Simulation summary

initially bare amorphous InGaZnO$_4$ surface modified by 0.9 added HBr per nm², recoil ejection of Br from the surface, topmost Br, bonded to 2 Zn atoms of the slab, initial velocity along the outward normal, 1.16 nm² supercell, T = 0 K
functional: r²SCAN molecular dynamics
remark: not checked against measurements; the fragment may still share charge with the slab where its flight was stopped; a learned potential made the glass
outward E$_{kin}$ of Br after escape (estimate for 4.507 eV recoil): 0.16 eV